r²SCAN predicts that a Ni atom occupying a Mo lattice site in cubic trimolybdenum silicide (Pm-3n, No. 223) has an Ω_rel (supercell size: 216 sites) of -3.4 Å^3, a minimum interatomic distance between the defect atom and Mo of 2.44 Å and a Bader charge on the Ni point-defect atom of -0.18 e.
r²SCAN+rVV10//rev-vdW-DF2 gives SiH3Br adsorbed on the Mo (111) facet (remark: the same calculation in rev-vdW-DF2 missed its lab check on binding energies) a G_ads (harmonic), 10 Pa, 200 °C of -1.20 eV, a G_ads (harmonic), 10 Pa, 300 °C of -0.96 eV and a G_ads (harmonic), 10 Pa, 400 °C of -0.72 eV.
PBE0-D3(BJ)/SMD//B3LYP-D4 gives the aqueous cleavage of the Si-O bond of SiF3-OPO(OH)2 (a cluster model of phosphosilicate glass) by HF with H3O⁺ (3 additional explicit water molecules, 1 M preassociated etchant, associative pathway) (remark: this method missed its lab check; the change with temperature is unreliable) a log10 of the Eyring rate constant per bond (s⁻¹) at 80 °C and 1 M preassociated etchant of 8.3.
r²SCAN+rVV10 gives antipolar orthorhombic Pbca HfO2 (pinned to the (011) surface mesh of the polar phase at +3% biaxial strain, own lowest-energy film orientation) (remark: not checked against measurements) an energy relative to the polar orthorhombic Pca2_1 film of 3.6 meV per formula unit.
r²SCAN gives an additional O atom in a-Ta50Si20N30 (mean over cells, most stable site half filled in equilibrium with ideal triplet O2 gas) (remark: not checked against measurements; the glass itself settled at a site, which makes this unsure; a learned potential made the glass) a lg(p_gas/bar) at 25 °C of -107.5, a lg(p_gas/bar) at 100 °C of -84.0 and a lg(p_gas/bar) at 400 °C of -42.4.
r²SCAN gives an O atom (bonded to 3 In; to 4 In without the defect; 3.60 Å from the defect) at interstitial H (charge -1; as H on metal; nearest metals In at 1.8 Å, In at 2.2 Å, In at 2.8 Å, In at 3.4 Å and In at 3.5 Å) in amorphous In2O3 (remark: not checked against measurements; a learned potential made the glass; usually not the lowest form at this charge; without the cell's charged background, about 0.2 eV higher per unit of positive charge; with the core hole its sign may differ) an initial-state O 1s core-level shift (CLS) from the mean O binding energy in the defect-free film of 0.04 eV and a ΔE_B(O 1s, initial state) with respect to the same site in the defect-free cell of 0.17 eV.
r²SCAN ΔSCF gives a native O interstitial in wurtzite zinc(II) oxide (charge 0, atom: O with 1 O at 1.47 Å and 2 Zn at 1.94 Å, part of the defect) (remark: such values missed their lab check) a ΔBE(O 1s) vs. defect-free bulk of 1.29 eV, an initial-state contribution to the O 1s core-level shift relative to the perfect crystal of 0.96 eV and a final-state contribution to the O 1s core-level shift relative to the perfect crystal of 0.33 eV.
PBE0-D3(BJ) gives the gas-phase reaction InCpMe2 → InMe2 + Cp a shortest In-C distance to the leaving ligand in the reactant of 2.388 Å, a maximum In–C bond distance to the dissociating ligand in the undissociated reactant of 3.315 Å, a Σ(Wiberg-Mayer bond orders) to the leaving ligand of 0.90, a Σq_Bader over the atoms of the leaving ligand, reactant state of -0.52 e and an electronic bond dissociation energy without fragment relaxation of 295 kJ mol⁻¹.
RPBE on rescaled rev-vdW-DF2 geometries predicts that C in place of one Ru atom 4.2 Å below the Ru/Si-terminated CsCl-type RuSi(110) surface (C relaxes off the site) (remark: the same calculation in rev-vdW-DF2 missed its lab check on pure metals) has a substitutional defect formation energy (μ_C from gaseous CH4 minus 2 H2, μ_Ru from bulk solid Ru) of 5.31 eV.
rev-vdW-DF2 gives the reaction Ru(C2H5)Cp(CO)2* + H* → Ru(C2H5)(CO)2* + CpH* on Ru(0001) precovered with 10.1 H per nm² (supercell area of 1.59 nm²) (remark: this method missed its lab check on clean surfaces' barriers; the layer rearranges into a higher form than its reference, and a lower one may exist; the search may have missed a lower arrangement of the layer; a lower path, on which other bonds change too, may exist; only an estimate, as no saddle converged; the clean surface's cell may differ in width; the clean surface's value is doubtful) a difference in gas-referenced transition-state energy between the covered and clean surfaces (covered − clean) of 1.52 eV.
r²SCAN gives an O atom (of a hydroxyl; neighbours Zn at 1.96 Å (which has 4 O), Ga at 2.08 Å (5 O), Zn at 2.31 Å (5 O); H at 0.970 Å; 0.97 Å from the defect) at interstitial H (charge -1; as a hydroxyl; nearest metals Zn at 2.4 Å, Ga at 2.4 Å, Zn at 2.7 Å, In at 3.1 Å and In at 3.3 Å) in InGaZnO4 in the amorphous phase (remark: such values missed their lab check; a learned potential made the glass; metals trap two of the electrons, and in HSE06 such forms are almost never as stable as charge +1; includes a lasting rearrangement of the glass) a ¹⁷O quadrupole coupling constant (C_Q) of -6.75 MHz and a quadrupolar asymmetry parameter η_Q of 0.28.
GGA-PBEsol predicts that the band of the Si-H stretch of SiH bonded to Ge and two Si (one mode per cell) at the reacting site after the step GeH4(g) → GeH3* + H* (at the two atoms of one dimer (bare Si and bare Ge)) on otherwise H-covered Si(001)-2×1 (2.4 nm² cell) (remark: the product may have lower forms) has an average length of the bonds undergoing the stretching vibration of 1.507 Å.
optB88-vdW//rev-vdW-DF2 predicts that the MoOCl4 + SiI3 → MoOCl3 + SiClI3 reaction with all species adsorbed on the Si-terminated (112) surface of the tetragonal phase of MoSi2 (remark: the same calculation in rev-vdW-DF2 missed its lab check; the surface itself rearranges; a much lower path may exist) has a barrier height from the separately adsorbed reactants of 1.54 eV.
transition-state theory on rev-vdW-DF2//r²SCAN+rVV10 gives isopropoxodimethylaluminium adsorbed on a full inhibitor layer of (dimethylamino)trimethylsilane (bound by SiMe3(NMe2) + H* → SiC3H9* + C2H7N; 2.8 per nm²), less one molecule per cell, on amorphous SiO2 film surface with an areal OH density of 4.1/nm² (10 Pa gas pressure, 1.45 nm² cell) (remark: not checked against measurements; one patch of a glass that a learned potential made; the slab has a lower form; with estimated vibrations) a log10(equilibrium coverage) of the molecularly adsorbed species at 250 °C, as a fraction of sites and with reactions neglected of -7.2.
PBEsol at r²SCAN's lattice gives a H interstitial defect in beta-silicon nitride (charge +1, C3 symmetry, local vibrational mode: the 2nd highest of 3, a bend or wag of H across its bond to N, 2-fold degenerate) a harmonic frequency of 1353 cm-1.
r²SCAN on an unrelaxed geometry taken from a crystal predicts that gaseous Ti(C8H11)2Cl2 (C8H11 has SMILES Cc1c[c-](C)cc1C) (from the crystal with space group C2/c, 2 formula units per primitive cell) has an energy of the S = 1 state relative to the S = 0 state of 210 kJ/mol.
HSE gives a S atom occupying a Si lattice site in zincblende Si0.5Ge0.5 (ordered compound, not a random alloy, M_tot(q = +1) = 1 μB, M_tot(q = 0) = 0 μB) (remark: such energies were too low in their lab check) a vertical transition energy for radiative electron capture, initial charge state +1 of 0.28 eV, a vertical photoionisation energy for electron release from charge state 0 of 0.33 eV, a vertical emission energy for radiative hole capture at charge state 0 of 0.76 eV and an optical ionization energy (vertical) for hole detrapping from charge +1 of 0.81 eV.
transition-state theory on HSE06-D3(BJ)//r²SCAN+rVV10 predicts that the reaction N-H* + MoF6 → N-MoF5* + HF on amorphous Si2N2O with 1.7 NH2, 3.4 OH and 3.4 NH per nm² (1.18 nm² cell, gas at 10 Pa) (remark: r2SCAN+rVV10 missed its lab check on sticking probabilities; includes a surface proton's move; its edge-sharing tetrahedra may be unusually reactive; one patch of a glass that a learned potential made; other bonds change too; the adsorbed by-product has given its proton to another atom; the slab has a lower form; with estimated vibrations) has a log₁₀ of the net reaction rate per surface site (s⁻¹) at 150 °C, side reactions ignored of -0.5, a log₁₀ of the net reaction rate per surface site (s⁻¹) at 250 °C, side reactions ignored of -0.7, a log₁₀ of the net reaction rate per surface site (s⁻¹) at 350 °C, side reactions ignored of -0.8 and a log₁₀ of the net reaction rate per surface site (s⁻¹) at 450 °C, side reactions ignored of -0.9.
r²SCAN+rVV10 gives wurtzite Al0.83Sc0.17N with 12.5% Y on the cation sublattice (unstressed, one Al34Sc8Y6N48 SQS, uniform polarity inversion across the flat-layer hexagonal state) a c-axis spontaneous polarization, half the polarization change on switching of 110.5 μC/cm², a mean anion displacement relative to the cations of 1.079 Å and an effective charge per anion over the polarisation reversal path of -3.00 e.
LAK on r²SCAN geometries gives a Zn atom (bonded to 4 O; 2.60 Å from the defect) at interstitial H (charge -1; as a hydroxyl; nearest metals Zn at 2.4 Å, Zn at 2.5 Å, Zn at 2.6 Å, Zn at 2.6 Å and Zn at 2.7 Å) in amorphous In-Zn oxide (In:Zn = 1:3) (remark: such values missed their lab check; a learned potential made the glass; it may ionize in a larger cell; metals trap two of the electrons, and in HSE06 such forms are almost never as stable as charge +1) a ⁶⁷Zn NQCC (C_Q) of 22.2 MHz.
ωB97M-V/C-PCM//B3LYP-D4 gives Ge–N bond cleavage in Ge(OH)3-NHGe(OH)3 (a cluster model of an oxidized germanium nitride surface) by HF in aqueous solution (associative pathway, 3 additional explicit waters, etchant concentration 1 mol/L) (remark: this method missed its lab check) a Δ‡G at 25 °C (greatest increase from the reactants or any preceding local minimum) of 36.7 kJ mol⁻¹ and a per-bond log10 TST rate (rate in s⁻¹) for 1 M etchant at T = 25 °C of 6.4.
HSE predicts that a defect pair of a Ga vacancy and an Al atom occupying a Ga lattice site in wurtzite gallium(III) nitride (charge -1, spin 1, about C1 symmetry, nucleus: Ga with 4 N at 1.92 to 1.96 Å, 1.92 Å from the atom with the most spin, the 3rd highest in isotropic coupling's size of 3 such) (remark: the isotropic part lacks core polarization) has a Fermi contact term for ⁶⁹Ga of -49.9 MHz and a Ga-69 dipolar hyperfine constant A_dip (A∥ = A_iso + 2A_dip) of 0.66 MHz.
RPBE//r²SCAN+rVV10 gives the reaction Mg* + Cl* + CF3COOH(g) → Mg(CF3COO)* + HCl(g) at a top Mg atom (originally bonded to 5 Cl) on (10-14) MgCl2 surface (1.56 nm² supercell) (remark: not checked against measurements) a reaction energy of ligand uptake of 0.44 eV.
BEEF-vdW on rev-vdW-DF2 geometries predicts that an ordered monolayer of the thiol C11H24OS (R-SH → RS* + H*, R = 11-hydroxyundecyl, H* on a surface anion) on clean TiO2 anatase (101) (1-molecule cell, 2.58 molecules/nm²) (remark: this kind of calculation missed its lab check; such changes were mostly too negative; protons moved, so the layer isn't quite the equation's product) has a change in work function after coating, taken as the vacuum-level step with band bending neglected of -1.64 eV.
r²SCAN-D4//ωB97X-D3(BJ) gives the splitting of YO(g) into atomic yttrium and atomic oxygen (remark: not checked against measurements; an atom's spin-orbit lowering may be too small) a dissociation energy at 0 K of 7.37 eV.
r²SCAN predicts that an O atom (bonded to 2 In and 1 Ga; 3.32 Å from the defect) at interstitial H (charge +1; as a hydroxyl; nearest metals In at 2.6 Å, Zn at 2.6 Å, In at 2.7 Å, In at 2.8 Å and Ga at 3.2 Å) in amorphous phase of In-Ga-Zn-O with 4:1:1 cation stoichiometry (remark: such values missed their lab check; a learned potential made the glass) has a ¹⁷O quadrupole coupling constant (C_Q) of 5.17 MHz and a quadrupolar asymmetry parameter η_Q of 0.60.
r²SCAN ΔSCF on r²SCAN+rVV10 geometries gives an N atom (in C9H17N2O3Zr; bonded to 2 C and Zr, and to Zr of the surface; one of 2 alike) of the adsorbed product of the step O-Zr(C5H5)(NMe2)2* + O3 → O-Zr(NMe2)2(C5H5O3)* (earlier: ZrCp(NMe2)3 binds at O-H and loses NMe2 as HNMe2) on hydroxylated monoclinic ZrO2(-111), with 4.5 bridging OH per nm² (coverage 0.75 per nm²) (remark: its lab check passed, but had no case like this; the product may have lower forms) a N 1s binding energy (referenced to the vacuum level of the adsorbate-free surface, calibrated to one measured line) of 402.58 eV.
rev-vdW-DF2 predicts that adsorbed CH3CH on Co/Si-terminated CoSi2(110) has a minimum bond length from adsorbed-species carbon to surface silicon of 1.93 Å, an adsorbate C–H bond length of 1.10 Å and an internal C-C bond length of the adsorbate of 1.52 Å.
scalar-relativistic PBE0 gives an isolated neutral O–K atom pair (lowest-energy electronic solution found, head-on encounter, energy as E_CM) (remark: not checked against measurements) a r_min at 1 eV of 1.501 Å, a r_min at 3 eV of 1.394 Å, a r_min at 10 eV of 1.178 Å, a r_min at 30 eV of 0.963 Å, a r_min at 100 eV of 0.748 Å and a r_min at 300 eV of 0.559 Å.
transition-state theory on r²SCAN+rVV10 (no better than guessing on published processes) predicts that the initial uptake of bis(ethylcyclopentadienyl)ruthenium after the inhibitor acetylacetone (enol) (100 Pa; a layer with a one-molecule gap in each cell wherever it stays) on bare Ru(0001) versus hydroxylated monoclinic ZrO2(-111), with 4.5 bridging OH per nm² (partial pressure of the precursor: 10 Pa) (remark: this method missed its lab check on sticking probabilities; first steps on ideal surfaces, not a film's selectivity; this approach missed its lab check on selectivity; uptake on Ru(0001) may be too high; uptake on ZrO2 may be too low) has a base-10 logarithm of the uptake rate on Ru(0001) relative to ZrO2 at 150 °C of 20.6, a base-10 logarithm of the uptake rate on Ru(0001) relative to ZrO2 at 250 °C of 17.6 and a base-10 logarithm of the uptake rate on Ru(0001) relative to ZrO2 at 350 °C of 15.3.
PBEsol + Boltzmann transport with a constant relaxation time predicts that hexagonal BiCuBa (P6_3/mmc, No. 194) (relaxed using the r2SCAN functional) (remark: the same calculation in r2SCAN missed its lab check on Hall coefficients for a constant mean free path; without dispersion, so weakly bound layers or chains may lie too far apart; its Fermi surface is small, so slight doping could change this greatly; it has a gap, or nearly one, in some functional, so may be no metal; so anisotropic that a polycrystal's value can lie far from the mean) has an ordinary R_H (B ∥ a, B → 0, 295 K) of 300 ×10⁻¹⁰ m³/C, an ordinary Hall resistivity per unit field ρ_H/B at 295 K for weak B along c (negative for electron-like conduction) of 688 ×10⁻¹⁰ m³/C and a direction-averaged ordinary low-field Hall coefficient R_H at 295 K (negative for electrons) of 429 ×10⁻¹⁰ m³/C.
LDA gives t-HfO2:Sr (P42/nmc) with 3.12% Sr on the cation sublattice and 1.56% charge-compensating V_O on the O sublattice (in-plane cell vectors of the polar phase's (111) plane scaled by +1% biaxial strain, own orientation of lowest energy, one special quasi-random Hf31SrO63 cell) (remark: not checked against measurements; the tetragonal cell is distorted, and is tetragonal only on average) a direction-averaged optical permittivity of 5.09.